{"compound": "Sn3PtBa", "space_group": "I4mm", "method": "HSE06", "density of states within about 0.2 eV of the Fermi level [states/eV per atom]": 0.284}
{"compound": "Co5Si", "space_group": "Cmmm", "method": "MS-B86bl", "density of states within about 0.2 eV of the Fermi level [states/eV per atom]": 0.724, "spin polarisation near the Fermi level [%]": -56.56, "largest spin moment on one atom [μB]": 1.607}
{"compound": "WNbO4", "space_group": "Cmmm", "method": "WC", "density of states within about 0.2 eV of the Fermi level [states/eV per atom]": 0.504}
{"compound": "ZnPtTiMg", "space_group": "F-43m", "method": "HSE06", "density of states within about 0.2 eV of the Fermi level [states/eV per atom]": 0.375, "mean Fermi velocity [10⁵ m/s]": 3.557, "shear modulus (Hill average) [GPa]": 55.57, "Young's modulus (Hill average) [GPa]": 146.1, "elastic constant C11 [GPa]": 167.1, "elastic constant C12 [GPa]": 113.6}
{"compound": "InY5", "space_group": "P4/mmm", "method": "r2SCAN", "density of states within about 0.2 eV of the Fermi level [states/eV per atom]": 1.318, "shear modulus (Hill average) [GPa]": 21.59, "Young's modulus (Hill average) [GPa]": 55.57, "elastic constant C11 [GPa]": 73.40, "elastic constant C12 [GPa]": 17.11, "elastic constant C13 [GPa]": 39.08}
{"compound": "Zn5Ga", "space_group": "P-6m2", "method": "r2SCAN+SOC", "density of states within about 0.2 eV of the Fermi level [states/eV per atom]": 0.201}
{"compound": "InSb", "space_group": "I4/m", "method": "HISS", "density of states within about 0.2 eV of the Fermi level [states/eV per atom]": 0.420}
{"compound": "PbSnGe2", "space_group": "Pmc21", "method": "OFR2", "density of states within about 0.2 eV of the Fermi level [states/eV per atom]": 0.075}
{"compound": "CaIr2SiPb", "space_group": "I4mm", "method": "N12", "density of states within about 0.2 eV of the Fermi level [states/eV per atom]": 0.336}
{"compound": "Sn2ZnTi6", "space_group": "P-62m", "method": "r2SCAN+SOC", "density of states within about 0.2 eV of the Fermi level [states/eV per atom]": 0.917}
{"compound": "SnGeSi", "space_group": "P-3m1", "system": "+3.6% shear strain between [11-20] and [1-100]", "method": "r2SCAN", "density of states within about 0.2 eV of the Fermi level [states/eV per atom]": 0.028, "energy relative to the unstrained cell [meV/atom]": 4.645, "shear stress [GPa]": 1.617}
{"compound": "SnCdAsSb", "space_group": "R3m", "system": "+4.5% uniaxial strain along [0001]", "method": "PBEsol+D3(BJ)", "density of states within about 0.2 eV of the Fermi level [states/eV per atom]": 0.107, "energy relative to the unstrained cell [meV/atom]": 12.03, "uniaxial stress, positive in tension [GPa]": 2.925}
{"compound": "SiGe4C", "space_group": "P3m1", "system": "+0.75% uniaxial strain along [1-100]", "method": "LDA", "density of states within about 0.2 eV of the Fermi level [states/eV per atom]": 0.073, "energy relative to the unstrained cell [meV/atom]": 0.443, "uniaxial stress, positive in tension [GPa]": 1.074}
{"compound": "Zn3Au2Pt", "space_group": "P4/mmm", "method": "LDA", "density of states within about 0.2 eV of the Fermi level [states/eV per atom]": 0.298}
{"compound": "InScCaMg", "space_group": "F-43m", "method": "r2SCAN+rVV10", "density of states within about 0.2 eV of the Fermi level [states/eV per atom]": 0.578, "mean Fermi velocity [10⁵ m/s]": 3.396}
{"compound": "AlCuTa", "space_group": "P4/nmm", "method": "rMS-RPBEl", "density of states within about 0.2 eV of the Fermi level [states/eV per atom]": 0.513}
{"compound": "VNbHfN3", "space_group": "Cm", "method": "HSE06", "density of states within about 0.2 eV of the Fermi level [states/eV per atom]": 0.475}
{"compound": "Pt4Mo", "space_group": "I4/m", "system": "+1% biaxial strain in the (001) plane, other dimensions held", "method": "PBEsol", "density of states within about 0.2 eV of the Fermi level [states/eV per atom]": 0.930, "energy relative to the unstrained cell [meV/atom]": 5.955, "mean in-plane stress, positive in tension [GPa]": 6.162}
{"compound": "V2ZrN", "space_group": "P4/nmm", "method": "LDA", "density of states within about 0.2 eV of the Fermi level [states/eV per atom]": 0.845}
{"compound": "SnGaTi4N2", "space_group": "P-6m2", "method": "rev-vdW-DF2", "density of states within about 0.2 eV of the Fermi level [states/eV per atom]": 0.559}
{"compound": "PbGe4Si", "space_group": "P3m1", "method": "PBEsol", "density of states within about 0.2 eV of the Fermi level [states/eV per atom]": 0.135}
{"compound": "Y2Ni2Te", "space_group": "P-6m2", "system": "+1% biaxial strain in the (0001) plane", "method": "HSEsol+SOC", "density of states within about 0.2 eV of the Fermi level [states/eV per atom]": 0.668, "energy relative to the unstrained cell [meV/atom]": 1.133, "mean in-plane stress, positive in tension [GPa]": 1.285}
{"compound": "Pd2Na", "space_group": "Fd-3m", "method": "vdW-DF3-opt1", "density of states within about 0.2 eV of the Fermi level [states/eV per atom]": 0.502}
{"compound": "In2RhPt", "space_group": "P4/mmm", "method": "vdW-DF3-opt1", "density of states within about 0.2 eV of the Fermi level [states/eV per atom]": 0.430}